{"compound": "AlCu3Ca2Si4", "space_group": "P-4m2, No. 115", "method": "r2SCAN", "interband ε2 (3 eV)": 17, "interband ε2 (5 eV)": 7.9}
{"compound": "InTi5", "space_group": "P-62m, No. 189", "method": "r2SCAN", "interband ε2 (0.5 eV)": 42, "interband ε2 (0.75 eV)": 53, "interband ε2 (1 eV)": 48, "interband ε2 (1.25 eV)": 43, "interband ε2 (1.5 eV)": 34, "interband ε2 (2 eV)": 21}
{"compound": "Bi2Y4PTe", "space_group": "P2/m, No. 10", "method": "r2SCAN+rVV10", "interband ε2 (3 eV)": 13, "interband ε2 (5 eV)": 9.1}
{"compound": "Hf4C3As", "space_group": "P63/mmc, No. 194", "method": "r2SCAN", "interband ε2 (3 eV)": 12, "interband ε2 (5 eV)": 9.4}
{"compound": "Al10Ru2La", "space_group": "Cmcm, No. 63", "method": "r2SCAN", "interband ε2 (0.5 eV)": 38, "interband ε2 (0.75 eV)": 34, "interband ε2 (1 eV)": 29, "interband ε2 (1.25 eV)": 26, "interband ε2 (1.5 eV)": 28, "interband ε2 (2 eV)": 36}
{"compound": "La3AsNS", "space_group": "P21/m, No. 11", "method": "r2SCAN+rVV10", "interband ε2 (3 eV)": 5.7, "interband ε2 (5 eV)": 7.4}
{"compound": "AuNiCaSi2", "space_group": "I-4m2, No. 119", "method": "r2SCAN", "interband ε2 (0.5 eV)": 43, "interband ε2 (0.75 eV)": 33, "interband ε2 (1 eV)": 25, "interband ε2 (1.25 eV)": 16, "interband ε2 (1.5 eV)": 11, "interband ε2 (2 eV)": 8.3}
{"compound": "Ga7Cu5Sc", "space_group": "Imm2, No. 44", "method": "r2SCAN", "interband ε2 (3 eV)": 18, "interband ε2 (5 eV)": 7.2}
{"compound": "Al3GaHf2", "space_group": "R-3m, No. 166", "method": "r2SCAN", "interband ε2 (3 eV)": 21, "interband ε2 (5 eV)": 11}
{"compound": "La6Ge2AsSe3", "space_group": "C2/m", "method": "r2SCAN+rVV10", "interband ε2 (3 eV)": 7.7, "interband ε2 (5 eV)": 7.8}
{"compound": "Zn2AuAg8", "space_group": "C2/m, No. 12", "method": "r2SCAN", "interband ε2 (0.5 eV)": 103, "interband ε2 (0.75 eV)": 29, "interband ε2 (1 eV)": 12, "interband ε2 (1.25 eV)": 5.6, "interband ε2 (1.5 eV)": 3.4, "interband ε2 (2 eV)": 1.8}
{"compound": "Y3Ir3Si", "space_group": "C2/m", "method": "r2SCAN", "interband ε2 (3 eV)": 15, "interband ε2 (5 eV)": 7.3}